{"compound": "Pt2Si3", "space_group": "P63/mmc", "method": "r2SCAN meta-GGA", "density of states within about 0.4 eV of the Fermi energy [states/eV per atom]": 0.247}